DFT-r2SCAN gives YTiIr2Al (I-4m2) a real part of the dielectric constant at a wavelength of 633 nm of 5.9 and an absorptive part ε$_2$ of the complex permittivity for 633 nm light of 16.

DFT-r2SCAN predicts that Y2Rh5B4 (Fmmm) has a real part of the dielectric constant at a wavelength of 633 nm of -1.0 and an absorptive part ε$_2$ of the complex permittivity for 633 nm light of 21.

DFT-r2SCAN gives Al4 Cu2 Ir1 (Cmmm, No. 65) a real part of the dielectric constant at a wavelength of 633 nm of 7.5 and an absorptive part ε$_2$ of the complex permittivity for 633 nm light of 15.

DFT-r2SCAN predicts that Au1 Zn1 Zr1 (P6$_3$/mmc, No. 194) has a real part of the dielectric constant at a wavelength of 633 nm of -2.4 and an absorptive part ε$_2$ of the complex permittivity for 633 nm light of 24.

DFT-r2SCAN predicts that Mo5 Ta2 Ti5 (C2/m, No. 12) has a real part of the dielectric constant at a wavelength of 633 nm of -2.6 and an absorptive part ε$_2$ of the complex permittivity for 633 nm light of 27.

DFT-r2SCAN predicts that Mn2 Ti1 V1 (Fm$\bar{3}$m, No. 225) has a real part of the dielectric constant at a wavelength of 633 nm of 2.1 and an absorptive part ε$_2$ of the complex permittivity for 633 nm light of 20.

DFT-r2SCAN predicts that Al3 Ca3 Si2 Zn1 (P$\bar{6}$2m, No. 189) has a real part of the dielectric constant at a wavelength of 633 nm of -1.8 and an absorptive part ε$_2$ of the complex permittivity for 633 nm light of 27.

DFT-r2SCAN predicts that VMn2CoIr2Ga2 (P-4m2) has a real part of the dielectric constant at a wavelength of 633 nm of 9.9 and an absorptive part ε$_2$ of the complex permittivity for 633 nm light of 19.

DFT-r2SCAN predicts that C1 In2 Pd2 Rh4 (P4/mmm, No. 123) has a real part of the dielectric constant at a wavelength of 633 nm of -12 and an absorptive part ε$_2$ of the complex permittivity for 633 nm light of 26.

DFT-r2SCAN gives C1 N1 Zr6 (P$\bar{3}$1c, No. 163) a real part of the dielectric constant at a wavelength of 633 nm of 2.8 and an absorptive part ε$_2$ of the complex permittivity for 633 nm light of 21.

DFT-r2SCAN gives CaAg2Ge2 (I4/mmm) a real part of the dielectric constant at a wavelength of 633 nm of 0.80 and an absorptive part ε$_2$ of the complex permittivity for 633 nm light of 11.

DFT-r2SCAN predicts that Mo1 Pd9 Zn2 (P4/mmm, No. 123) has a real part of the dielectric constant at a wavelength of 633 nm of -11 and an absorptive part ε$_2$ of the complex permittivity for 633 nm light of 28.

DFT-r2SCAN predicts that Mg8Ir2Pt (Immm) has a real part of the dielectric constant at a wavelength of 633 nm of -9.0 and an absorptive part ε$_2$ of the complex permittivity for 633 nm light of 15.

DFT-r2SCAN predicts that Al4 Pt2 Ru1 (R$\bar{3}$m, No. 166) has a real part of the dielectric constant at a wavelength of 633 nm of 6.5 and an absorptive part ε$_2$ of the complex permittivity for 633 nm light of 13.

DFT-r2SCAN gives La1 Se3 Ta1 (C2/m, No. 12) a real part of the dielectric constant at a wavelength of 633 nm of 10 and an absorptive part ε$_2$ of the complex permittivity for 633 nm light of 3.7.

DFT-r2SCAN predicts that Ag5 La3 Zn6 (Immm, No. 71) has a real part of the dielectric constant at a wavelength of 633 nm of -12 and an absorptive part ε$_2$ of the complex permittivity for 633 nm light of 17.

DFT-r2SCAN gives Co1 Ti1 Y1 (P4/nmm, No. 129) a real part of the dielectric constant at a wavelength of 633 nm of -0.27 and an absorptive part ε$_2$ of the complex permittivity for 633 nm light of 19.

DFT-r2SCAN gives Sc1 V1 Zn4 (F$\bar{4}$3m, No. 216) a real part of the dielectric constant at a wavelength of 633 nm of 11 and an absorptive part ε$_2$ of the complex permittivity for 633 nm light of 26.

DFT-r2SCAN predicts that Al4 Au1 Ba2 Ge3 (P$\bar{4}$m2, No. 115) has a real part of the dielectric constant at a wavelength of 633 nm of 1.0 and an absorptive part ε$_2$ of the complex permittivity for 633 nm light of 19.

DFT-r2SCAN predicts that CaMg9Ag2 (I41/amd) has a real part of the dielectric constant at a wavelength of 633 nm of -19 and an absorptive part ε$_2$ of the complex permittivity for 633 nm light of 14.

DFT-r2SCAN gives Ca1 Cd4 (Immm, No. 71) a real part of the dielectric constant at a wavelength of 633 nm of -10 and an absorptive part ε$_2$ of the complex permittivity for 633 nm light of 18.

DFT-r2SCAN predicts that Ti7WN8 (Fm-3m) has a real part of the dielectric constant at a wavelength of 633 nm of -14 and an absorptive part ε$_2$ of the complex permittivity for 633 nm light of 3.7.

DFT-r2SCAN predicts that N1 Nb3 Zn3 (Fd$\bar{3}$m, No. 227) has a real part of the dielectric constant at a wavelength of 633 nm of 4.1 and an absorptive part ε$_2$ of the complex permittivity for 633 nm light of 22.

DFT-r2SCAN predicts that Ag4 Mg1 Zn4 (I4/mmm, No. 139) has a real part of the dielectric constant at a wavelength of 633 nm of -21 and an absorptive part ε$_2$ of the complex permittivity for 633 nm light of 12.